Calculated properties

- CrClF$_2$ [I4$_1$/amd]: r2SCAN+U net magnetization 0.00 μ_B/atom